Computed values

O3 adsorbed at the bare (100) facet of ZrN, adsorbed without dissociation, 0.73/nm² by r²SCAN+rVV10 (remark: this method missed its lab check; the program warned about an electronic state; at best metastable, as a reacted form is lower in r2SCAN+rVV10) => ΔE_ads (negative means binding) -5.98 eV
O interstitial near the amorphous HfO2/amorphous InGa3Zn2O8 interface, interface 1, 1.1 Å into a-InGa3Zn2O8, charge +2: bonded to 1 Hf + 1 O, charge -2: bonded to 1 Ga + 1 Hf + 1 In by r2SCAN (remark: one site in one model; shallow levels aren't counted; includes a wider rearrangement of the stack) => thermodynamically stable charge state with EF at the valence band maximum of amorphous InGa3Zn2O8 1 e, stable charge state at the CBM of amorphous InGa3Zn2O8 -2 e
one Hf atom filling a single Si vacancy 3.3 Å beneath the Ni/Si-terminated (010) facet of NiSi, unit cell with b < a < c by r²SCAN+rVV10 on rescaled rev-vdW-DF2 geometries (remark: the same calculation in rev-vdW-DF2 missed its lab check on pure metals) => formation energy of substitutional Hf on the Si site (referenced to the elemental solids) 0.38 eV, segregation energy E_seg with respect to the same type of site at a depth of 5.0 Å (negative if this site is favoured) -0.43 eV
rutile GeO2 in P42/mnm, Ga on Ge's site next to Si on Ge's site, charge 0, spin 1/2, about Cs symmetry, nucleus: Si with 6 O at 1.74 to 1.84 Å, part of the defect, 1.84 Å from the atom with the most spin by r²SCAN on HSE06 geometries (remark: the isotropic part lacks core polarization) => Si-29 contact hyperfine constant 17.3 MHz, A_dip(²⁹Si) (A∥ = A_iso + 2A_dip) -0.20 MHz
substitutional fluorine impurity (F_O) in an amorphous oxide of Ga and Zn in the atomic ratio 1:2, O site, d(O–Zn) = 1.95, 1.97, 2.00, 2.02 Å in the pristine structure by r2SCAN (remark: a learned potential made the glass; not checked against measurements; one site in one model; includes a lasting rearrangement of the glass) => O vacancy filling energy relative to ½F2 (q = 0 empty, q = +1 filled, EF at the CBM, negative if exothermic) -5.31 eV, O vacancy filling energy relative to ½F2 (q = +2 empty, q = +1 filled, EF at the CBM, negative if exothermic) -5.27 eV
Mo/Si-terminated tetragonal MoSi2(110) surface with one top-plane Si atom replaced by Ir by rev-vdW-DF2 (remark: this method missed its lab check on pure metals) => formation energy of substitutional Ir on the Si site (referenced to the elemental solids) -0.15 eV, segregation energy E_seg with respect to the same type of site at a depth of 4.5 Å (negative if this site is favoured) -2.94 eV
amorphous In-Zn oxide (In:Zn = 1:2), O atom (bonded to 4 In; 3.06 Å from the defect) at interstitial H (charge -1; as a hydroxyl; nearest metals In at 2.5 Å, In at 2.6 Å, In at 2.8 Å, In at 2.9 Å and In at 3.3 Å) by LAK on r²SCAN geometries (remark: such values missed their lab check; a learned potential made the glass; metals trap two of the electrons, and in HSE06 such forms are almost never as stable as charge +1; includes a lasting rearrangement of the glass) => C_Q (e²qQ/h) of ¹⁷O -2.30 MHz
reaction Al(CH3)ClI* → AlClI* + CH3* on Al/Cu-terminated θ-CuAl2(101) by rev-vdW-DF2 => d(Al–C) at the transition state for the bond being cleaved 2.04 Å, absolute value of the transition-state imaginary frequency, frozen slab 61 cm-1, q_ads(TS), net Bader charge -0.14 e, ZPE correction to the forward barrier -0.02 eV
In vacancy near the interface of Al2O3 on In-terminated InP(001), distance into InP from interface 1 of 0.2 Å, interface 1 being the upper (001) face of InP with cation termination, against Al2O3, neighbours 3 O + 2 P by HSE06 (remark: one site in one model; shallow levels aren't counted; the defect moves or rebonds away from this site; includes a wider rearrangement of the stack) => equilibrium charge state with EF = E_VBM of InP 3 e, most stable defect charge when the Fermi energy is at the bottom of the InP conduction band -3 e
hydroxylated monoclinic ZrO2(-111), with 4.5 bridging OH per nm², Co atom (in C12H10Co2O6; bonded to 6 C and Co) of reacted dicobalt hexacarbonyl tert-butylacetylene (rearranged), coverage 0.75 per nm² by HSE06 ΔSCF on r²SCAN+rVV10 geometries (remark: its lab check passed, but had no case like this; its calibration, in a metal, may not carry over; other products may be lower; less sure for a transition metal in a compound) => Co 2p3/2 binding energy (referenced to the vacuum level of the adsorbate-free surface, calibrated to one measured line) 785.83 eV
isolated slab of 6 cation layers cleaved from bulk rutile TiO2 (P42/mnm) along the (110) plane, 2×1 cell, bare, doped with 1 N for O and 1 F for O per 38 Å² cell, dopants in the middle layers by r²SCAN+rVV10 (remark: not checked against measurements) => E_sol(N), HF and NH3 consumed, H2O released 1.552 eV per N, vacuum-level step change abs(ΔE_vac(doped) − ΔE_vac(undoped)) 0.13 eV
a-InGaZnO (In:Ga:Zn = 5:1:6), O atom (bonded to 3 In and 1 Zn; 2.74 Å from the defect) at interstitial H (charge -1; as a hydroxyl; nearest metals Zn at 2.6 Å, In at 2.7 Å, Ga at 2.8 Å, In at 2.9 Å and In at 2.9 Å) by LAK on r²SCAN geometries (remark: such values missed their lab check; a learned potential made the glass; it may ionize in a larger cell; metals trap two of the electrons, and in HSE06 such forms are almost never as stable as charge +1) => C_Q (e²qQ/h) of ¹⁷O -3.01 MHz